DFT results

## SrHfAu2 (P4/mmm)
HISS results
incompressibility: 82 GPa

## Al4C2SSe (I-4), [100]–[001] shear strain: +1.8%
DD-PBE0 results
calculated smallest direct gap: 2.376 eV

## NaLa2TaO6 (P21/c), -2.4% biaxial strain in the (010) plane
PBEsol results
remark: without LO-TO splitting
highest Γ-point phonon frequency: 734 1/cm

## LuH2I (R-3m)
r2SCAN+D3(BJ) results
remark: without LO-TO splitting
highest Γ-point phonon frequency: 1236 1/cm

## WSeS (tungsten sulfoselenide) (P-3m1), superlattice period 4 + 4
rVV10 results
direction-averaged lattice contribution to the thermal conductivity at 300 K: 52.85 W/mK
300 K lattice thermal conductivity (LTC) transverse to the c axis: 78.58 W/mK
average lattice thermal conductivity of the isotopically pure crystal at 300 K: 63.47 W/mK

## CdMg2SeTe2 (I-4m2)
PBEsol results
remark: without LO-TO splitting
highest Γ-point phonon frequency: 277 1/cm

## Ba2Sr2Zn4Si3Ge (I4mm)
BLYP results
remark: doubtful: it includes the strain energy of another functional's geometry
ΔE_f: -0.36 eV per atom

## Li2SrPbBi2 (P-3m1)
PBEsol+D3(BJ) results
V/N: 25.5 Å3/atom

## ScYPtGa (Amm2)
WC results
density of states within about 0.2 eV of the Fermi energy: 0.771 states/eV per atom
mean Fermi speed: 3.095 10⁵ m/s

## PdMn8 (I4/mmm), on the lattice of PdNi8
PET-OMat-S (machine-learned potential) results
remark: without LO-TO splitting
highest Γ-point phonon frequency: 261 1/cm

## Tl2TeCl2Br4 (I4/m)
PBEsol results
ΔE_f: -0.76 eV per atom

## Ge3C (R-3m), +1.6% equibiaxial strain in (0001)
r2SCAN results
V/N: 17.7 Å3/atom

## LiAcSbH (P3m1)
r2SCAN results
V/N: 21.3 Å3/atom

## TiRhNi2 (I4/mmm), cell parameters taken from TiRhCu2
PBEsol results
remark: without LO-TO splitting
highest Γ-point phonon frequency: 226 1/cm

## zinc-blende beryllium oxide, -3% equibiaxial strain in (001)
PBEsol results
remark: without LO-TO splitting
highest Γ-point phonon frequency: 763 1/cm
experimental value: unstrained BeO (bromellite, P63mc): highest zone-centre phonon 1097 cm⁻¹ (Raman)

## BiSI (bismuth sulfoiodide) (P3m1)
r2SCAN+D3(BJ) results
min. optical phonon freq. at Γ (imag. as negative): 63.20 1/cm

## PdAu2Zn (P4mm)
PET-OMat-S (machine-learned potential) results
ΔE_f: -0.26 eV per atom

## Mg2CdHgSe4 (Pm), +1% biaxial strain in the (100) plane
HSE06 results
calculated VBM–CBM gap: 1.74 eV

## Rb2VCl3F (Immm), +1.6% uniaxial strain parallel to [001]
HSE06 results
remark: not the ground state; without LO-TO splitting
highest Γ-point phonon frequency: 347 1/cm

## K2Mg2SbP (P21/m), superlattice period 2 + 2
AM05 results
ΔE_f: -0.62 eV per atom

## PdPt2As2 (R-3m), cell parameters taken from PdPt2Sb2
PET-OMat-S (machine-learned potential) results
min. optical phonon freq. at Γ (imag. as negative): -55.67 1/cm

## InGaSe2I2 (Cm)
r2SCAN results
calculated smallest direct gap: 1.479 eV

## Sr5EuMg2Ag4 (I4/mmm)
LDA+U results
magnetization M: 0.61 μ_B/atom

## InGa2As3 (Imm2)
PET-OMat-S (machine-learned potential) results
V/N: 25.7 Å3/atom